First-principles data

We ran PBEsol (partly with r²SCAN force constants) + T-matrix and Boltzmann transport on an erbium dopant on a carbon site in zinc-blende CSi (charge +3, Er relaxed off the site, like an interstitial beside a vacancy, no free-carrier scattering) (remark: the same calculation in r2SCAN missed its lab check on dopants that give free carriers; the defect's scattering is probably a little low; may not be converged in the phonon mesh; rough, as it's largely extrapolated to long waves; from a small supercell, whose images affect the defect strongly) and found that its lattice part of the thermal conductivity at 300 K with 1 × 10²¹ defects per cm³ is 28.7 W/(m·K).
When the gas-phase reaction AsH2(NEt2) → AsH + HNEt2 is calculated with PBE0-D3(BJ) (remark: not checked against measurements; the products need a change of spin), the enthalpy of activation, ΔH‡, at T = 298 K for one step is 163.4 kJ/mol and the entropy of activation at 298 K and 1 bar (one step) is -2 J/(mol K).
We ran rev-vdW-DF2 on the loss of one H atom from adsorbed CH2NH to the Ni(111) surface, leaving CH2N* and H* and found that its r(N···H) of the scissile bond in the transition structure is 1.47 Å, its absolute value of the transition-state imaginary frequency, frozen slab is 1032 1/cm, its net Bader charge on the adsorbate in the activated complex is -0.45 e and its zero-point energy contribution to the forward activation barrier is -0.13 eV.
When electron-impact dissociative attachment of LaCl2(NCO) gas forming LaCl(NCO) and Cl⁻ is calculated with r²SCAN-D4//ωB97X-D3(BJ) (remark: not checked against measurements), the 0 K thermochemical limit for the reaction is 1.70 eV.
We ran r²SCAN-D4//PBE0-D3(BJ) on the gas-phase reaction LaCl3(OMe2) → LaCl3 + Me2O (remark: not checked against measurements) and found that its bond strength as the dissociation enthalpy at T = 298 K is 105.9 kJ/mol.
We ran r²SCAN on ReSiTi (#189) (r2SCAN structure) and found that its areal ballistic conductance for transport normal to the (0001) plane is 0.297 ×10¹⁵ S/m², its areal ballistic conductance for transport normal to the (10-10) plane is 0.139 ×10¹⁵ S/m², its areal ballistic conductance for transport normal to the (11-20) plane is 0.145 ×10¹⁵ S/m² and its areal ballistic conductance for transport normal to the (10-11) plane is 0.274 ×10¹⁵ S/m².
We ran HSE06 on r²SCAN+rVV10 geometries on a missing O atom at the (110) 180° domain wall of ferroelectric orthorhombic Hf0.5Zr0.5O2 (space group Pca2₁) (with the tetragonal pattern reversed and the polar layers in register, cations ordered in planes that alternate along c, charge 0, defect at (0.25, 0.75, 0.25) of the non-polar parent's cell, 3-fold O site, one defect per 74 Å² of wall, wall moving with oxygen crossing the cation plane) (remark: not checked against measurements; depends on the cell's width) and found that its energy barrier for the domain wall to step through the defect in the easier direction is 0.254 eV, its Eb (wall step through the defect, harder direction) is 0.518 eV, its overall DW propagation barrier across the defect site (easier direction) is 0.602 eV, its ΔE_barrier for the DW to pass the defect, overall, harder direction is 0.619 eV and its barrier to domain-wall motion in the defect-free reference, same wall area is 0.283 eV.
We ran PBE0-D3(BJ)//ωB97X-D3(BJ) on the gas-phase dissociative electron attachment e⁻ + TiCpF3 → TiF3 + Cp⁻ (remark: not checked against measurements) and found that its 0 K thermochemical limit for the reaction is 1.32 eV.